First-principles data

RbPbAs (P3m1, trigonal)
functional: HSE06 hybrid DFT
calculated lowest direct bandgap: 0.86 eV
calculated band gap with SOC: 0.43 eV
calculated min. direct gap (incl. SOC): 0.49 eV

CaN$_2$F$_2$ (C2/m, monoclinic)
functional: HSE06 hybrid DFT
calculated lowest direct bandgap: 8.58 eV
calculated band gap with SOC: 8.46 eV